Computed values

We ran HSE06 on the Ge_Si–Au_Si center in elemental silicon (charge +1, spin 1, about Cs symmetry, nucleus: Si with 4 Si at 2.35 to 2.36 Å, 5.95 Å from the atom with the most spin, mean of 2 alike) (remark: the ground state is unsure; the isotropic part lacks core polarization) and found that its Fermi-contact hyperfine coupling a for silicon-29 is -9.21 MHz and its anisotropic part b of the silicon-29 hyperfine interaction (where A∥ = a + 2b) is -2.42 MHz.
When Hg on Si's site in beta-Si3N4 in P63/m (charge -1, spin 1/2, about Cs symmetry, nucleus: Si with 4 N at 1.66 to 1.75 Å, 4.17 Å from the atom with the most spin, mean of 2 alike) is calculated with DD-PBE0 on HSE06 geometries (remark: the isotropic part lacks core polarization), the Fermi-contact hyperfine coupling a for silicon-29 is 2.76 MHz and the anisotropic part b of the silicon-29 hyperfine interaction (where A∥ = a + 2b) is -0.61 MHz.
When Mo on Si's site in 3C-SiC in F-43m (3C polytype, charge 0, spin 1, about Td symmetry, nucleus: Si with 4 C at 1.87 to 1.89 Å, 3.12 Å from the atom with the most spin, mean of 12 alike) is calculated with DD-PBE0 on HSE06 geometries (remark: the isotropic part lacks core polarization), the Fermi-contact hyperfine coupling a for silicon-29 is -24.8 MHz and the anisotropic part b of the silicon-29 hyperfine interaction (where A∥ = a + 2b) is -1.46 MHz.
We ran HSE06 on the Zr_Al–Si_Al center in aluminium nitride (charge 0, spin 1, about C1 symmetry, nucleus: Si with 4 N at 1.71 to 1.79 Å, part of the defect, 3.2 Å from the atom with the most spin) (remark: the isotropic part lacks core polarization) and found that its Fermi-contact hyperfine coupling a for silicon-29 is -22.8 MHz and its anisotropic part b of the silicon-29 hyperfine interaction (where A∥ = a + 2b) is 0.82 MHz.
When vanadium in an interstitial position in zinc-blende Si0.5Ge0.5 in F-43m (an ordered alloy, charge +1, spin 2, about Td symmetry, nucleus: Si with 4 Ge at 2.40 Å, 9.91 Å from the atom with the most spin, mean of 12 alike) is calculated with DD-PBE0 on HSE06 geometries (remark: the ground state is unsure; a mean over unlike nuclei or directions; the isotropic part lacks core polarization), the Fermi-contact hyperfine coupling a for silicon-29 is -0.60 MHz and the anisotropic part b of the silicon-29 hyperfine interaction (where A∥ = a + 2b) is -0.04 MHz.
When the Na_i–Sn_Si center in alpha-quartz silicon(IV) oxide in P3_221 (charge 0, spin 1/2, about C1 symmetry, nucleus: Si with 4 O at 1.60 to 1.63 Å, 3.11 Å from the atom with the most spin) is calculated with HSE06 (remark: the isotropic part lacks core polarization), the Fermi-contact hyperfine coupling a for silicon-29 is 8.06 MHz and the anisotropic part b of the silicon-29 hyperfine interaction (where A∥ = a + 2b) is -0.52 MHz.
When the P_Si–C_N center in sinoite (disilicon dinitride oxide) (charge -1, spin 1/2, about C1 symmetry, nucleus: Si with 1 O at 1.63 Å and 3 N at 1.71 to 1.74 Å, 3.0 Å from the atom with the most spin) is calculated with DD-PBE0 on HSE06 geometries (remark: this charge is never the stable one; the isotropic part lacks core polarization), the Fermi-contact hyperfine coupling a for silicon-29 is -25.2 MHz and the anisotropic part b of the silicon-29 hyperfine interaction (where A∥ = a + 2b) is -1.86 MHz.
We ran DD-PBE0 on HSE06 geometries on a vacancy of Zr in ZrSiO4 in I41/amd (charge -1, spin 1/2, about C1 symmetry, nucleus: Si with 4 O at 1.58 to 1.66 Å, 3.25 Å from the atom with the most spin) (remark: this charge is never the stable one; the state is in doubt; the isotropic part lacks core polarization) and found that its Fermi-contact hyperfine coupling a for silicon-29 is 0.62 MHz and its anisotropic part b of the silicon-29 hyperfine interaction (where A∥ = a + 2b) is -0.36 MHz.
When Al on Si's site next to F on O's site in HfSiO4 in I41/amd (charge +1, spin 1/2, about C1 symmetry, nucleus: Si with 4 O at 1.63 Å, 3.28 Å from the atom with the most spin) is calculated with PBEsol on HSE06 geometries (remark: the isotropic part lacks core polarization), the Fermi-contact hyperfine coupling a for silicon-29 is 4.24 MHz and the anisotropic part b of the silicon-29 hyperfine interaction (where A∥ = a + 2b) is -0.22 MHz.